1T-NbTe2 (-0.8% uniaxial strain along [11-20]) was studied in optB88-vdW, where its density of states within about 0.2 eV of the Fermi level equals 0.703 states/eV per atom, its mean Fermi velocity equals 4.042 10⁵ m/s, its energy relative to the unstrained cell equals 0.474 meV/atom and its uniaxial stress, positive in tension equals -0.679 GPa.
Within DFT-PBEsol, MgRhZn2O6 (R3) (at 5 GPa) is found to have a density of states within about 0.2 eV of the Fermi level of 0.689 states/eV per atom.
Within SCAN, PtPdSi2 (P21/m) (-3% biaxial strain in the (100) plane) is found to have a density of states within about 0.2 eV of the Fermi level of 0.243 states/eV per atom.
TiPdSi (P63mc) was studied in TPSS, where its density of states within about 0.2 eV of the Fermi level equals 0.378 states/eV per atom.